Simulation summary

r2SCAN predicts that V6Cu3Ag (Amm2) has an average distance from Ag to its 14 nearest neighbors of 2.775 Å.

r2SCAN gives Sc8AgAu3Hg2Al2 (Cm) an average distance from Ag to its 14 nearest neighbors of 3.158 Å and an average distance from Au to its 14 nearest neighbors of 3.172 Å.

r2SCAN predicts that Sn4Ni4Cu6AgIn (C2/m) has an average distance from Ag to its 14 nearest neighbors of 2.919 Å and an average distance from In to its 14 nearest neighbors of 2.937 Å.

r2SCAN gives AuAg3Ta8 (P1) an average distance from Ag to its 14 nearest neighbors of 3.064 Å.

r2SCAN gives Mg4Ag5AuInHg (P2/m) an average distance from Ag to its 14 nearest neighbors of 3.075 Å and an average distance from Au to its 14 nearest neighbors of 3.056 Å.